Compound	Symmetry	Case	Theory	Remark	Result
amorphous oxide of In and Zn in the atomic ratio 5:1	-	In atom (bonded to 6 O at 2.16 to 2.24 Å), quenched sample no. 7, free of defects	LAK on r2SCAN geometries	such values missed their lab check, which had only other elements; a learned potential made the glass	indium-115 quadrupolar coupling C_Q -129 MHz
zinc blende GaP	F-43m	substitutional W on the Ga site (W_{Ga}), charge +1, spin 1, about Td symmetry, nucleus: Ga with 4 P at 2.36 to 2.37 Å, 7.71 Å from the atom with the most spin, mean of 12 alike	DD-PBE0 on HSE06 geometries	-	integrated spin magnetization in the atom's Voronoi volume 0.002 electrons
(-111)-oriented monoclinic ZrO2 with a hydroxylated surface holding 2.3 terminal OH, 2.3 bridged OH and 2.3 H2O per square nanometre	-	N atom (in C9H24HfN3; bonded to 2 C and Hf; one of 2 alike) of the adsorbed product of the step O-H* + Hf(NEtMe)4 → O-Hf(NEtMe)3* + HNEtMe, surface coverage 0.75 nm⁻²	r2SCAN+rVV10	the product may have lower forms	minimum N–C bond length 1.45 angstrom; length of the longest nitrogen–carbon bond 1.46 angstrom; N-Hf bond distance 2.06 angstrom; z coordinate relative to the highest non-hydrogen atom of the slab without adsorbate 2.4 angstrom
an O vacancy near the interface of amorphous ZrO2 on amorphous Al2O3	-	2.0 Å into the amorphous ZrO2 from interface 1, at a site bonded to 3 Zr	r2SCAN	one site in one model; a metastable level in HSE06; the glass itself may hold the carrier; a nearby site is lower; a lower state of another sort isn't counted; the same calculation in HSE06 missed its lab check	+1/0 CTL referenced to the VBM of amorphous ZrO2 3.51 eV
α-cristobalite SiO2(101) with a single-silanol density of 4.9 nm⁻²	-	band of the O-H stretch of weakly hydrogen-bonded OH bonded to Si (the lower in wavenumber of 2 such; 2 modes per cell) at the reacting site before the step O-H* + SiMe3Cl → O-SiMe2Cl* + CH4, cell area 1.6 nm²	rev-vdW-DF2	not checked against measurements	infrared band strength per cell for out-of-plane polarisation 34 km/mol
amorphous multicomponent oxide with In, Ga and Zn cations in a mole ratio of 1:3:6	-	84 O atoms, quenched sample no. 5, free of defects	LAK on r2SCAN geometries	such values missed their lab check; a learned potential made the glass	mean absolute C_Q(¹⁷O) (all sites) 3.18 MHz; average absolute ¹⁷O NQCC (C_Q) across the 32 sites bonded to 3 metal cations 4.32 MHz; average absolute ¹⁷O NQCC (C_Q) across the 51 sites bonded to 4 metal cations 2.50 MHz
the reaction Ta(CH3)3(NH3)Cl2* → Ta(CH3)3(NH2)Cl2* + H* on N-terminated ε-TaN(10-11)	-	-	harmonic transition-state theory on rev-vdW-DF2	this method missed its lab check on barriers; a bond is so stretched that an adsorbate may be little more than its pieces; a pose with a barely broken bond is lower; the barrier may be far too high, as the path may not begin at the reactant's lowest pose; only an estimate, as no saddle converged; further bonds break past the saddle	log10(k_rev/s⁻¹) at 300 °C, per site at unit coverages -2.6
amorphous oxide of In and Zn in the atomic ratio 2:1	-	O atom (neighbours Zn at 1.97 Å (which has 4 O), Zn at 1.98 Å (4 O), In at 2.06 Å (4 O), In at 2.35 Å (6 O)), quenched sample no. 5, free of defects, convolved with a 1 eV broadening function, energies calibrated on the observed peak of ZnO	r2SCAN with a full core hole	not checked against measurements; a learned potential made the glass	X-ray absorption cross-section σ at O K-edge peak 1 of 3 0.97 Mb; σ_abs at O K-edge peak 2 of 3 0.72 Mb; O K-edge XANES peak cross-section (peak 3 of 3) 0.60 Mb
interstitial Ni in amorphous WO3	-	charge state q = +2, arithmetic mean over cells	DD-PBE0 on r2SCAN geometries	not checked against measurements; a learned potential made the glass	overall barrier to travel 10 Å from the most stable position 1.91 eV
shorted Ga0.67Sc0.33N thin-film capacitor (wurtzite structure, (0001) orientation) with ZrB2(0001) electrodes terminated by boron	-	8 cation layers, cation-ordered alloy with the minority species in zigzag chains, AlB2-structured ZrB2 strained into lattice match with the film, sharp-interface monodomain model	PBEsol with a finer k-mesh on r2SCAN+rVV10 geometries	the same calculation in r2SCAN+rVV10 missed its lab check; includes any change in the interface's bonding	ΔΦ_B for electrons (P away from electrode − P toward electrode) -0.82 eV
amorphous multicomponent oxide with In, Ga and Zn cations in a mole ratio of 2:1:3	-	O atom (bonded to 2 In and 2 Zn; 3.22 Å from the defect) at an O vacancy holding one H (charge -1; as H on metal; the missing O was bonded to 1 Ga and 3 Zn; nearest metals Ga at 1.8 Å, Zn at 1.9 Å, Zn at 2.5 Å, Zn at 2.9 Å and Zn at 3.3 Å)	LAK on r2SCAN geometries	such values missed their lab check; a learned potential made the glass; it may ionize in a larger cell; metals trap two of the electrons, and in HSE06 such forms are almost never as stable as charge +1	¹⁷O QCC (C_Q) 2.55 MHz
interfacial Au at coincident Mo(001)/TiN(001)	-	one impurity atom per 0.79 nm², near-coincidence match of 8:9 surface cells, in-plane rotation 45°, misfit accommodated by straining TiN -0.7% and -0.7%	PBEsol	not checked against measurements; an idealized interface, with no sites tried inside the TiN	impurity segregation energy from substitutional solution in bulk molybdenum, energetically most favourable site (negative if bound) -2.59 eV
zinc blende InP	-	substitutional Fe on the In site (Fe_{In}), charge -1, spin 2, about D2d symmetry, nucleus: In with 4 P at 2.56 Å, 8.34 Å from the atom with the most spin, mean of 4 alike	HSE06	the isotropic part lacks core polarization	A(¹¹⁵In) principal value (smallest in magnitude) 2.12 MHz; indium-115 hyperfine tensor eigenvalue with the second-largest absolute value 2.14 MHz; ¹¹⁵In hyperfine A-tensor eigenvalue with the largest absolute value 2.54 MHz
wurtzite ZnO	P63mc	As on O's site, net spin 0 μB at charge +3 and 1 μB at charge +2	HISS	it has rearranged away from the named sites; the same atoms are lower as another defect; one charge is never the lowest (negative U); this method missed its lab check	charge-state transition level (3+/2+) referenced to the VBM 1.82 eV; charge-state transition level (3+/2+) under the CBM 1.64 eV
pristine (111) facet of Pt	-	ordered monolayer of the alcohol C18H38O (R-OH → RO* + ½ H2, R = octadecyl), 5 molecules per square nanometre, with 1 in the computational cell	rev-vdW-DF2	this kind of calculation missed its lab check	adlayer thickness from the outermost atom of the uncoated surface to that of the adsorbates, disregarding hydrogen 21.0 angstrom
amorphous In-Zn oxide (In:Zn = 1:5)	-	O atom (neighbours Zn at 1.99 Å (which has 4 O), Zn at 2.02 Å (4 O), Zn at 2.05 Å (4 O), Zn at 2.20 Å (4 O)), defect-free, quenched sample 5	r2SCAN	not checked against measurements; a learned potential made the glass	O 1s binding energy shift in the initial-state approximation, relative to the O mean in the pristine film -0.04 eV
Zn2SnO4 (P4122) with Hf on 6.25% of the Zn sites (1.5×10²¹ cm⁻³)	-	periodic array of neutral dopants, site beside 6 O, at the undoped r2SCAN lattice, site symmetry 2, no spin-orbit coupling	LAK on r2SCAN geometries	not checked against measurements; another form is close in energy, and other methods may prefer it	valence band edge shift due to doping (lowest split component) -0.445 eV; spectral weight w of the lowest-lying state split from the VB edge 11 %; shift caused by doping in the second lowest of the levels split from the top of the valence band -0.103 eV; SW of the 2nd-lowest VBM sublevel 46 %; doping-induced shift of the third-lowest split valence band edge level 0.052 eV; spectral weight of level 3 (third-lowest in energy) of the split valence band edge 27 %
a Ga vacancy near the interface of Si3N4 on the polar faces of Al0.25Ga0.75N	-	3.9 Å into the Al0.25Ga0.75N from interface 2, the N face, (000-1), of Al0.25Ga0.75N against Si3N4, at a site bonded to 4 N	HISS	one site in one model; a nearby site is lower; a lower state of another sort isn't counted; the defect moves or rebonds away from this site; the same calculation in HSE06 missed its lab check	ε(-1/-2) − E_VBM, Al0.25Ga0.75N 2.41 eV
Ni	Fm-3m	free-standing 0.59 nm diameter [100] nanowire, 9 atoms per repeat	r2SCAN on rescaled PBEsol geometries	-	maximum atomic magnetic moment 0.88 Bohr magnetons; lowest site magnetic moment (largest moment taken as positive) 0.85 Bohr magnetons; signed sum of atomic magnetic moments in the 9-atom cell 7.83 Bohr magnetons
alpha-Al2O3	-	complex formed by substitutional C on the O site and substitutional Ga on the Al site (C_{O}–Ga_{Al}), charge +2, atom: C with 2 O at 1.52 to 1.56 Å, 1 Ga at 1.98 Å and 2 Al at 2.05 to 2.13 Å, part of the defect	r2SCAN	-	net Bader charge on C in the ground state -0.31 e
manganese on Si sites in the tetragonal MoSi2(110) / N-terminated TiN(111) coincidence interface	-	one impurity atom per 0.71 nm², near-coincidence match of 4:9 surface cells, in-plane rotation 0.1°, misfit accommodated by straining TiN 0.9% and 0.6%	PBEsol	the same calculation in r2SCAN missed its lab check; an idealized interface, with no sites tried inside the TiN; the host has moments that may be an artifact; the fracture surfaces are metastable	Rice-Wang change in work of separation per solute atom, solute on the MoSi2 fracture surface (negative if embrittling) 0.02 eV
an O vacancy near the interface of SiO2 on the polar faces of 4H-SiC	-	3.5 Å into the amorphous SiO2 from interface 1, the Si face, (0001), of 4H-SiC against SiO2, total charge +1, reaction: Si-H-Si → Si-Si + H on a nearby anion	r2SCAN + harmonic transition-state theory	one path at one site in one model; only H's modes are counted; no tunnelling; not checked against measurements	forward H/D kinetic isotope effect at 125 °C 1.7; forward H/D kinetic isotope effect at 400 °C 1.5
NH3 adsorbed on Mo(110) precovered with 1.1 PhMe per nm²	-	1.75 nm² cell	rev-vdW-DF2	-	minimum adsorbate–surface N–Mo distance 2.31 angstrom; N-H bond length of the adsorbed species 1.03 angstrom
hexagonal La2O3	P-3m1	complex formed by substitutional Si on the La site and substitutional Sr on the La site (Si_{La}–Sr_{La}), charge -2, C1 symmetry, local vibrational mode: the highest of 2, mainly a stretch of O-Si	r2SCAN	the structure may be metastable in r2SCAN	fractional contribution to the kinetic energy of the mode from one oxygen atom located 1.71 Å from the defect silicon 0.59; fraction of the mode's kinetic energy localized on the defect's Si atom 0.34; angle between the c axis and the displacement of the defect Si atom 53 degrees